Calculated properties

r2SCAN run on Ca7Sb3O2 (space group I4/mmm) finished: average volume of calcium atoms by Bader partitioning = 14.5 Å3, average volume of antimony atoms by Bader partitioning = 52.1 Å3, average volume of oxygen atoms by Bader partitioning = 16.3 Å3
r²SCAN+rVV10 run on C17H23NO4 (space group P1) finished: average volume of carbon atoms by Bader partitioning = 8.6 Å3, average volume of hydrogen atoms by Bader partitioning = 6.0 Å3, average volume of oxygen atoms by Bader partitioning = 14.1 Å3, average volume of nitrogen atoms by Bader partitioning = 11.0 Å3
r2SCAN run on palladium copper selenide (Pd6CuSe2) (space group Fmmm) finished: average volume of palladium atoms by Bader partitioning = 15.8 Å3, average volume of copper atoms by Bader partitioning = 10.8 Å3, average volume of selenium atoms by Bader partitioning = 16.2 Å3
r2SCAN run on hafnium nickel silicide (HfNiSi) (space group Pnma) finished: average volume of hafnium atoms by Bader partitioning = 13.3 Å3, average volume of nickel atoms by Bader partitioning = 13.4 Å3, average volume of silicon atoms by Bader partitioning = 16.5 Å3
r2SCAN run on Zr2Pt9Ga intermetallic (space group P4/mmm) finished: average volume of zirconium atoms by Bader partitioning = 11.3 Å3, average volume of platinum atoms by Bader partitioning = 17.4 Å3, average volume of gallium atoms by Bader partitioning = 10.8 Å3
r2SCAN run on Ca5Mg2Zn intermetallic (space group Pbam) finished: average volume of calcium atoms by Bader partitioning = 19.6 Å3, average volume of magnesium atoms by Bader partitioning = 54.8 Å3, average volume of zinc atoms by Bader partitioning = 52.0 Å3
r²SCAN+U run on Fe6O7F5 (space group P1) finished: average volume of iron atoms by Bader partitioning = 7.6 Å3, average volume of oxygen atoms by Bader partitioning = 12.7 Å3, average volume of fluorine atoms by Bader partitioning = 11.9 Å3
r²SCAN+rVV10 run on LaGdO2I2 (space group P4mm) finished: average volume of lanthanum atoms by Bader partitioning = 19.6 Å3, average volume of gadolinium atoms by Bader partitioning = 16.3 Å3, average volume of oxygen atoms by Bader partitioning = 13.0 Å3, average volume of iodine atoms by Bader partitioning = 44.6 Å3
r²SCAN+rVV10 run on Tl2U2HfTe6 (space group C2/m) finished: average volume of thallium atoms by Bader partitioning = 32.3 Å3, average volume of uranium atoms by Bader partitioning = 24.1 Å3, average volume of hafnium atoms by Bader partitioning = 15.6 Å3, average volume of tellurium atoms by Bader partitioning = 43.8 Å3
r2SCAN run on yttrium platinum carbide (Y6Pt2C) (space group P2_1/c) finished: average volume of yttrium atoms by Bader partitioning = 19.9 Å3, average volume of platinum atoms by Bader partitioning = 41.8 Å3, average volume of carbon atoms by Bader partitioning = 19.6 Å3
r²SCAN+U run on lithium manganese oxide (Li6Mn5O10) (space group Cm) finished: average volume of lithium atoms by Bader partitioning = 3.0 Å3, average volume of manganese atoms by Bader partitioning = 8.7 Å3, average volume of oxygen atoms by Bader partitioning = 14.7 Å3
r2SCAN run on Ti2MnCo intermetallic (space group Fm-3m) finished: average volume of titanium atoms by Bader partitioning = 9.7 Å3, average volume of manganese atoms by Bader partitioning = 15.7 Å3, average volume of cobalt atoms by Bader partitioning = 16.5 Å3
r2SCAN run on manganese cobalt gallium nitride (Mn4CoGaN2) (space group P-6m2) finished: average volume of manganese atoms by Bader partitioning = 10.1 Å3, average volume of cobalt atoms by Bader partitioning = 14.7 Å3, average volume of gallium atoms by Bader partitioning = 16.8 Å3, average volume of nitrogen atoms by Bader partitioning = 9.7 Å3
r2SCAN run on SrIrAl4 intermetallic (space group Pmma) finished: average volume of strontium atoms by Bader partitioning = 19.2 Å3, average volume of iridium atoms by Bader partitioning = 41.9 Å3, average volume of aluminum atoms by Bader partitioning = 14.6 Å3
r²SCAN+rVV10 run on C10H13AgO2S2 (space group P-1) finished: average volume of silver atoms by Bader partitioning = 19.9 Å3, average volume of hydrogen atoms by Bader partitioning = 6.5 Å3, average volume of carbon atoms by Bader partitioning = 10.5 Å3, average volume of oxygen atoms by Bader partitioning = 15.7 Å3, average volume of sulfur atoms by Bader partitioning = 22.6 Å3
r2SCAN run on Sc4Rh2Ir intermetallic (space group R-3m) finished: average volume of scandium atoms by Bader partitioning = 11.4 Å3, average volume of rhodium atoms by Bader partitioning = 29.8 Å3, average volume of iridium atoms by Bader partitioning = 24.9 Å3
r2SCAN run on LiTaO3 (space group P-1) finished: average volume of lithium atoms by Bader partitioning = 3.3 Å3, average volume of tantalum atoms by Bader partitioning = 9.3 Å3, average volume of oxygen atoms by Bader partitioning = 16.2 Å3
r2SCAN run on TaGa2Al intermetallic (space group I-4m2) finished: average volume of tantalum atoms by Bader partitioning = 17.9 Å3, average volume of gallium atoms by Bader partitioning = 17.0 Å3, average volume of aluminum atoms by Bader partitioning = 10.4 Å3
r2SCAN run on CaYMg14 intermetallic (space group P-6m2) finished: average volume of calcium atoms by Bader partitioning = 16.4 Å3, average volume of yttrium atoms by Bader partitioning = 24.0 Å3, average volume of magnesium atoms by Bader partitioning = 23.5 Å3
r2SCAN run on MgZrIr2 (space group P4/mmm) finished: average volume of magnesium atoms by Bader partitioning = 5.0 Å3, average volume of zirconium atoms by Bader partitioning = 11.9 Å3, average volume of iridium atoms by Bader partitioning = 24.0 Å3
r2SCAN run on CaIrTeO6 (space group P-31c) finished: average volume of calcium atoms by Bader partitioning = 12.3 Å3, average volume of iridium atoms by Bader partitioning = 12.5 Å3, average volume of tellurium atoms by Bader partitioning = 9.0 Å3, average volume of oxygen atoms by Bader partitioning = 14.0 Å3
r2SCAN run on Sc2CoNi3 intermetallic (space group P6_3/mmc) finished: average volume of scandium atoms by Bader partitioning = 10.7 Å3, average volume of cobalt atoms by Bader partitioning = 14.8 Å3, average volume of nickel atoms by Bader partitioning = 15.1 Å3
r2SCAN run on lanthanum zinc silicide (LaZnSi) (space group I-4m2) finished: average volume of lanthanum atoms by Bader partitioning = 23.3 Å3, average volume of zinc atoms by Bader partitioning = 20.0 Å3, average volume of silicon atoms by Bader partitioning = 23.9 Å3
r²SCAN+U run on potassium protactinium vanadium oxide (KPaVO4) (space group Imma) finished: average volume of potassium atoms by Bader partitioning = 19.5 Å3, average volume of protactinium atoms by Bader partitioning = 17.0 Å3, average volume of vanadium atoms by Bader partitioning = 11.6 Å3, average volume of oxygen atoms by Bader partitioning = 15.6 Å3
r2SCAN run on strontium rhodium phosphide (Sr3Rh3P2) (space group Pnma) finished: average volume of strontium atoms by Bader partitioning = 18.8 Å3, average volume of rhodium atoms by Bader partitioning = 24.4 Å3, average volume of phosphorus atoms by Bader partitioning = 19.8 Å3
r²SCAN+U run on K2Fe3(P2O7)2·2H2O (space group P2_1/c) finished: average volume of potassium atoms by Bader partitioning = 20.4 Å3, average volume of iron atoms by Bader partitioning = 9.7 Å3, average volume of hydrogen atoms by Bader partitioning = 1.7 Å3, average volume of phosphorus atoms by Bader partitioning = 2.9 Å3, average volume of oxygen atoms by Bader partitioning = 15.9 Å3
r2SCAN run on erbium osmium boride (ErOsB2) (space group Pnma) finished: average volume of erbium atoms by Bader partitioning = 13.3 Å3, average volume of osmium atoms by Bader partitioning = 18.0 Å3, average volume of boron atoms by Bader partitioning = 8.7 Å3
r²SCAN+U+rVV10 run on barium manganese tin fluoride (BaMnSn2F8) (space group P-1) finished: average volume of barium atoms by Bader partitioning = 23.3 Å3, average volume of manganese atoms by Bader partitioning = 10.3 Å3, average volume of tin atoms by Bader partitioning = 20.5 Å3, average volume of fluorine atoms by Bader partitioning = 13.9 Å3
r2SCAN run on Ca8RhAu2 intermetallic (space group C2/m) finished: average volume of calcium atoms by Bader partitioning = 23.4 Å3, average volume of rhodium atoms by Bader partitioning = 53.7 Å3, average volume of gold atoms by Bader partitioning = 57.2 Å3
r2SCAN run on YCoZn11 intermetallic (space group C2/m) finished: average volume of yttrium atoms by Bader partitioning = 15.8 Å3, average volume of cobalt atoms by Bader partitioning = 13.6 Å3, average volume of zinc atoms by Bader partitioning = 14.8 Å3
r2SCAN run on Sc2PTe (space group R3m) finished: average volume of scandium atoms by Bader partitioning = 11.6 Å3, average volume of phosphorus atoms by Bader partitioning = 28.7 Å3, average volume of tellurium atoms by Bader partitioning = 35.7 Å3
r2SCAN run on ZrCoAl (space group Pnma) finished: average volume of zirconium atoms by Bader partitioning = 14.4 Å3, average volume of cobalt atoms by Bader partitioning = 22.9 Å3, average volume of aluminum atoms by Bader partitioning = 9.6 Å3